{"compound": "one adsorbed Si atom on an Cu(111) substrate", "method": "PBEsol", "remark": "the same calculation in r2SCAN+rVV10 missed its lab check on barriers", "lowest hopping diffusion barrier [eV]": 0.060}